Calculated properties

With G0W0@ωB97X-D3(BJ)//ωB97X-D3(BJ), we obtain for gaseous AuI (name: gold monoiodide) (remark: not checked against measurements) a binding energy of occupied level 1 counted down from the HOMO, degenerate levels counted once of 9.2 eV, a binding energy of occupied level 2 counted down from the HOMO, degenerate levels counted once of 10.3 eV, a binding energy of occupied level 3 counted down from the HOMO, degenerate levels counted once of 11.8 eV, a binding energy of occupied level 4 counted down from the HOMO, degenerate levels counted once of 12.4 eV, a binding energy of occupied level 5 counted down from the HOMO, degenerate levels counted once of 12.9 eV and a binding energy of occupied level 6 counted down from the HOMO, degenerate levels counted once of 20.6 eV.

With G0W0@ωB97X-D3(BJ)//ωB97X-D3(BJ), we obtain for gaseous TaCl5(SMe2) (name: pentachloro(dimethyl sulfide)tantalum) (remark: not checked against measurements) a binding energy of occupied level 1 counted down from the HOMO, degenerate levels counted once of 10.3 eV, a binding energy of occupied level 2 counted down from the HOMO, degenerate levels counted once of 10.6 eV, a binding energy of occupied level 3 counted down from the HOMO, degenerate levels counted once of 11.3 eV, a binding energy of occupied level 4 counted down from the HOMO, degenerate levels counted once of 11.8 eV, a binding energy of occupied level 5 counted down from the HOMO, degenerate levels counted once of 12.6 eV and a binding energy of occupied level 6 counted down from the HOMO, degenerate levels counted once of 13.0 eV.

With G0W0@ωB97X-D3(BJ)//ωB97X-D3(BJ), we obtain for gaseous SFBr (name: bromofluorosulfur) a binding energy of occupied level 1 counted down from the HOMO, degenerate levels counted once of 9.7 eV, a binding energy of occupied level 2 counted down from the HOMO, degenerate levels counted once of 11.9 eV, a binding energy of occupied level 3 counted down from the HOMO, degenerate levels counted once of 12.6 eV, a binding energy of occupied level 4 counted down from the HOMO, degenerate levels counted once of 13.3 eV, a binding energy of occupied level 5 counted down from the HOMO, degenerate levels counted once of 16.9 eV and a binding energy of occupied level 6 counted down from the HOMO, degenerate levels counted once of 17.4 eV.

Calculations on gaseous InMe(NHtBu) (name: (tert-butylamido)(methyl)indium) with G0W0@ωB97X-D3(BJ)//ωB97X-D3(BJ) (remark: not checked against measurements) yield a binding energy of occupied level 1 counted down from the HOMO, degenerate levels counted once of 7.1 eV, a binding energy of occupied level 2 counted down from the HOMO, degenerate levels counted once of 8.2 eV, a binding energy of occupied level 3 counted down from the HOMO, degenerate levels counted once of 9.7 eV, a binding energy of occupied level 4 counted down from the HOMO, degenerate levels counted once of 10.3 eV, a binding energy of occupied level 5 counted down from the HOMO, degenerate levels counted once of 11.7 eV and a binding energy of occupied level 6 counted down from the HOMO, degenerate levels counted once of 11.9 eV.

Calculations on gaseous MgH(NiPr2) (name: (diisopropylamido)hydridomagnesium) with G0W0@ωB97X-D3(BJ)//ωB97X-D3(BJ) yield a binding energy of occupied level 1 counted down from the HOMO, degenerate levels counted once of 7.6 eV.

Calculations on gaseous BBr (name: boron monobromide) with G0W0@ωB97X-D3(BJ)//ωB97X-D3(BJ) yield a binding energy of occupied level 1 counted down from the HOMO, degenerate levels counted once of 10.0 eV, a binding energy of occupied level 2 counted down from the HOMO, degenerate levels counted once of 12.5 eV and a binding energy of occupied level 3 counted down from the HOMO, degenerate levels counted once of 16.3 eV.

Calculations on gaseous ClOF (name: fluorooxochlorine) with G0W0@ωB97X-D3(BJ)//ωB97X-D3(BJ) yield a binding energy of occupied level 1 counted down from the HOMO, degenerate levels counted once of 10.9 eV, a binding energy of occupied level 2 counted down from the HOMO, degenerate levels counted once of 13.5 eV, a binding energy of occupied level 3 counted down from the HOMO, degenerate levels counted once of 15.4 eV, a binding energy of occupied level 4 counted down from the HOMO, degenerate levels counted once of 17.8 eV, a binding energy of occupied level 5 counted down from the HOMO, degenerate levels counted once of 17.9 eV and a binding energy of occupied level 6 counted down from the HOMO, degenerate levels counted once of 19.1 eV.

Calculations on gaseous Re(OH)3 (name: trihydroxorhenium) with G0W0@ωB97X-D3(BJ)//ωB97X-D3(BJ) (remark: not checked against measurements) yield a binding energy of occupied level 1 counted down from the HOMO, degenerate levels counted once of 7.2 eV, a binding energy of occupied level 2 counted down from the HOMO, degenerate levels counted once of 8.3 eV, a binding energy of occupied level 3 counted down from the HOMO, degenerate levels counted once of 8.4 eV, a binding energy of occupied level 4 counted down from the HOMO, degenerate levels counted once of 12.2 eV, a binding energy of occupied level 5 counted down from the HOMO, degenerate levels counted once of 12.6 eV and a binding energy of occupied level 6 counted down from the HOMO, degenerate levels counted once of 13.6 eV.

Calculations on gaseous Ir(C5Me5)(CO) (name: carbonyl(pentamethylcyclopentadienyl)iridium) with G0W0@ωB97X-D3(BJ)//ωB97X-D3(BJ) (remark: not checked against measurements; a ground state's spin is unsure) yield a binding energy of occupied level 1 counted down from the HOMO, degenerate levels counted once of 6.5 eV, a binding energy of occupied level 2 counted down from the HOMO, degenerate levels counted once of 6.6 eV, a binding energy of occupied level 3 counted down from the HOMO, degenerate levels counted once of 7.5 eV, a binding energy of occupied level 4 counted down from the HOMO, degenerate levels counted once of 7.8 eV, a binding energy of occupied level 5 counted down from the HOMO, degenerate levels counted once of 8.1 eV and a binding energy of occupied level 6 counted down from the HOMO, degenerate levels counted once of 8.5 eV.

Calculations on gaseous AlMe3(NH3) (name: amminetrimethylaluminium) with G0W0@ωB97X-D3(BJ)//ωB97X-D3(BJ) yield a binding energy of occupied level 1 counted down from the HOMO, degenerate levels counted once of 9.3 eV.

Calculations on gaseous AlH2(iPr) (name: dihydrido(isopropyl)aluminium) with G0W0@ωB97X-D3(BJ)//ωB97X-D3(BJ) yield a binding energy of occupied level 1 counted down from the HOMO, degenerate levels counted once of 9.7 eV.

Calculations on gaseous HNEtMe (name: ethylmethylamine) with G0W0@ωB97X-D3(BJ)//ωB97X-D3(BJ) yield a binding energy of occupied level 1 counted down from the HOMO, degenerate levels counted once of 9.0 eV, a binding energy of occupied level 2 counted down from the HOMO, degenerate levels counted once of 12.6 eV, a binding energy of occupied level 3 counted down from the HOMO, degenerate levels counted once of 12.6 eV, a binding energy of occupied level 4 counted down from the HOMO, degenerate levels counted once of 13.0 eV, a binding energy of occupied level 5 counted down from the HOMO, degenerate levels counted once of 13.7 eV and a binding energy of occupied level 6 counted down from the HOMO, degenerate levels counted once of 14.6 eV.

Calculations on gaseous GeMe2F2 (name: difluorodimethylgermane) with G0W0@ωB97X-D3(BJ)//ωB97X-D3(BJ) yield a binding energy of occupied level 1 counted down from the HOMO, degenerate levels counted once of 11.6 eV, a binding energy of occupied level 2 counted down from the HOMO, degenerate levels counted once of 13.4 eV, a binding energy of occupied level 3 counted down from the HOMO, degenerate levels counted once of 14.2 eV, a binding energy of occupied level 4 counted down from the HOMO, degenerate levels counted once of 14.6 eV, a binding energy of occupied level 5 counted down from the HOMO, degenerate levels counted once of 14.9 eV and a binding energy of occupied level 6 counted down from the HOMO, degenerate levels counted once of 15.0 eV.

With G0W0@ωB97X-D3(BJ)//ωB97X-D3(BJ), we obtain for gaseous InMe2(OPh) (name: dimethyl(phenoxo)indium) a binding energy of occupied level 1 counted down from the HOMO, degenerate levels counted once of 7.8 eV.

With G0W0@ωB97X-D3(BJ)//ωB97X-D3(BJ), we obtain for gaseous C2H5Cl (name: chloroethane) a binding energy of occupied level 1 counted down from the HOMO, degenerate levels counted once of 11.2 eV, a binding energy of occupied level 2 counted down from the HOMO, degenerate levels counted once of 13.4 eV, a binding energy of occupied level 3 counted down from the HOMO, degenerate levels counted once of 13.7 eV, a binding energy of occupied level 4 counted down from the HOMO, degenerate levels counted once of 14.4 eV, a binding energy of occupied level 5 counted down from the HOMO, degenerate levels counted once of 15.8 eV and a binding energy of occupied level 6 counted down from the HOMO, degenerate levels counted once of 16.6 eV.

With G0W0@ωB97X-D3(BJ)//ωB97X-D3(BJ), we obtain for gaseous MoF2Cl3 (name: trichlorodifluoromolybdenum) (remark: not checked against measurements) a binding energy of occupied level 1 counted down from the HOMO, degenerate levels counted once of 10.0 eV, a binding energy of occupied level 2 counted down from the HOMO, degenerate levels counted once of 11.5 eV, a binding energy of occupied level 3 counted down from the HOMO, degenerate levels counted once of 11.9 eV, a binding energy of occupied level 4 counted down from the HOMO, degenerate levels counted once of 12.0 eV, a binding energy of occupied level 5 counted down from the HOMO, degenerate levels counted once of 12.1 eV and a binding energy of occupied level 6 counted down from the HOMO, degenerate levels counted once of 12.3 eV.

With G0W0@ωB97X-D3(BJ)//ωB97X-D3(BJ), we obtain for gaseous Ga(acac) (name: (acetylacetonato)gallium) a binding energy of occupied level 1 counted down from the HOMO, degenerate levels counted once of 8.5 eV.

Calculations on gaseous InH(NMe2)2 (name: bis(dimethylamido)hydridoindium) with G0W0@ωB97X-D3(BJ)//ωB97X-D3(BJ) yield a binding energy of occupied level 1 counted down from the HOMO, degenerate levels counted once of 7.7 eV.